Computed values

BiAu$_2$AgBa$_4$ (space group R3m, rhombohedral), R3m configuration, 25% heteroatomic pairs by r²SCAN+SOC → density of states within about 0.4 eV of the Fermi level 0.570 states/eV per atom
In$_8$CuPdNi$_2$ (space group P422, tetragonal) by vdW-DF2 → density of states within about 0.4 eV of the Fermi level 0.533 states/eV per atom
Ni$_9$FeTi$_2$ (space group P4/mmm, tetragonal) by HSE06 → density of states within about 0.4 eV of the Fermi level 0.237 states/eV per atom, spin polarisation near the Fermi level -9.36 %, largest spin moment on one atom 3.580 μB
MgPd2 (space group Pnma) by HSE06 → density of states within about 0.4 eV of the Fermi level 0.180 states/eV per atom
GaV$_6$Ta$_4$Si (space group P$\bar{3}$m1, trigonal) by r²SCAN → density of states within about 0.4 eV of the Fermi level 1.011 states/eV per atom
Ga$_4$ZnLiCo$_6$ (space group I4/mmm, tetragonal), +1% isotropic strain within the (100) plane by HSE06 → density of states within about 0.4 eV of the Fermi level 0.287 states/eV per atom, energy relative to the unstrained cell 2.427 meV/atom, mean in-plane stress, positive in tension 3.336 GPa
SnMoTe$_4$ (space group Cmc2$_1$, orthorhombic), constrained to the ZrSnTe$_4$ lattice by r²SCAN+rVV10 → density of states within about 0.4 eV of the Fermi level 0.393 states/eV per atom, spin polarisation near the Fermi level 3.51 %, largest spin moment on one atom 1.208 μB
Au2Sn2Te3 (space group Cmce) by r²SCAN → density of states within about 0.4 eV of the Fermi level 0.194 states/eV per atom
In$_{12}$NiCo (space group I4/mmm, tetragonal) by MGGAC → density of states within about 0.4 eV of the Fermi level 0.530 states/eV per atom
Mn$_2$LaGeSi (space group I4mm, tetragonal), AFM, alternating (100) planes by PBEsol → density of states within about 0.4 eV of the Fermi level 0.798 states/eV per atom, largest spin moment on one atom 2.623 μB, energy relative to the ferromagnetic start 49.91 meV per Mn atom
ordered Ti₄Mo₀.₅W₀.₅Ni₃ (space group I4/mmm) by r²SCAN → density of states within about 0.4 eV of the Fermi level 1.147 states/eV per atom
NbO$_2$ (niobium dioxide) (space group C2/m, monoclinic) by r²SCAN → density of states within about 0.4 eV of the Fermi level 0.266 states/eV per atom, shear modulus (Hill average) 59.40 GPa, Young's modulus (Hill average) 160.8 GPa, energy relative to the I41/a structure 43.73 meV/atom, Poisson's ratio (Hill average) 0.353, longitudinal speed of sound in a polycrystal 7.159 km/s; vs experiment: NbO2 (tetragonal, I41/a): shear modulus 97.7 GPa (298 K, Hill average from single-crystal constants, ultrasonic pulse), Poisson's ratio 0.319 (296 K, Hill average from single-crystal constants, ultrasonic pulse), longitudinal speed of sound 7.832 km/s (296 K, Hill average from single-crystal constants, ultrasonic pulse)
LaSrO$_4$ (space group Cm, monoclinic) by r²SCAN → density of states within about 0.4 eV of the Fermi level 0.985 states/eV per atom
CoPtIr2Ge2Si6 (space group Pm), -3% biaxial strain in the (001) plane by LDA → density of states within about 0.4 eV of the Fermi level 0.298 states/eV per atom
HgPbSn$_4$Se$_6$ (space group C2/m, monoclinic) by MS-B86bl → density of states within about 0.4 eV of the Fermi level 0.273 states/eV per atom
CrAgF$_5$ (space group Immm, orthorhombic), FM state by OFR2 (remark: doubtful: the average over energy may be far from the value at the Fermi level itself, and can even change the other way) → density of states within about 0.4 eV of the Fermi level 0.544 states/eV per atom
Ag$_2$TeBr$_6$ (space group R$\bar{3}$, rhombohedral), R$\bar{3}$ configuration, 33% heteroatomic pairs by r²SCAN+D3(BJ) → density of states within about 0.4 eV of the Fermi level 0.783 states/eV per atom, energy relative to the R-3 order with 67% unlike pairs 212.7 meV/atom
Co$_8$Fe$_2$WV (space group P$\bar{4}$m2, tetragonal) by r²SCAN (remark: doubtful) → density of states within about 0.4 eV of the Fermi level 1.034 states/eV per atom, spin polarisation near the Fermi level -51.57 %, largest spin moment on one atom 3.093 μB
Sn$_2$Pd$_3$Ni$_3$ (space group P2$_1$/m, monoclinic) by r²SCAN → density of states within about 0.4 eV of the Fermi level 0.657 states/eV per atom
Nb$_2$CrHfC$_4$ (space group C2/m, monoclinic), AFM, alternating (010) planes by r²SCAN → density of states within about 0.4 eV of the Fermi level 0.285 states/eV per atom, largest spin moment on one atom 2.399 μB
Au$_4$MgSb$_2$ (space group P4$_2$/mnm, tetragonal) by r²SCAN-L → density of states within about 0.4 eV of the Fermi level 0.287 states/eV per atom
AlPd$_6$Hf (space group Amm2, orthorhombic) by PBEsol → density of states within about 0.4 eV of the Fermi level 0.506 states/eV per atom, energy relative to the P4/mmm order 10.29 meV/atom
Ti$_2$Ta$_2$NiCo$_6$ (space group P3m1, trigonal) by BEEF-vdW → density of states within about 0.4 eV of the Fermi level 0.971 states/eV per atom
Ir$_5$WTi$_3$Ta$_3$ (space group Cmm2, orthorhombic), under 5 GPa pressure by HSE06 → density of states within about 0.4 eV of the Fermi level 0.404 states/eV per atom
Al$_4$CuPtCaSr (space group P1, triclinic) by HSE06 → density of states within about 0.4 eV of the Fermi level 0.354 states/eV per atom
Cr$_4$NbTa$_{11}$ (space group Pm$\bar{3}$m, cubic), uniaxially strained by -1% along [111] by PBEsol → density of states within about 0.4 eV of the Fermi level 1.196 states/eV per atom, energy relative to the unstrained cell 0.487 meV/atom, uniaxial stress, positive in tension -1.130 GPa
GaInB$_2$Sb$_4$ (space group P1, triclinic) by r²SCAN → density of states within about 0.4 eV of the Fermi level 0.069 states/eV per atom
Sn$_8$Rh$_4$LaCa$_3$ (space group Cm, monoclinic), under 3 GPa pressure by HSE06 → density of states within about 0.4 eV of the Fermi level 0.283 states/eV per atom
RhNiMnTa (space group I$\bar{4}$m2, tetragonal) by PBEsol → density of states within about 0.4 eV of the Fermi level 0.833 states/eV per atom, shear modulus (Hill average) 99.09 GPa, Young's modulus (Hill average) 258.6 GPa, highest zone-centre vibration of the computed cell 246.0 cm⁻¹, largest spin moment on one atom 2.407 μB, Poisson's ratio (Hill average) 0.305
In3Al2GaN5As (space group Cm), -1.5% uniaxial strain along [010] by MVS → density of states within about 0.4 eV of the Fermi level 0.072 states/eV per atom
NbZrC (space group P$\bar{3}$m1, trigonal), under 2.5 GPa pressure by r²SCAN-L → density of states within about 0.4 eV of the Fermi level 0.703 states/eV per atom
Pt3ZrTeSe7 (space group P3m1), +3% uniaxial strain along [11-20], other dimensions held by r²SCAN+D3(BJ) → density of states within about 0.4 eV of the Fermi level 0.240 states/eV per atom, energy relative to the unstrained cell 9.258 meV/atom, uniaxial stress, positive in tension 4.262 GPa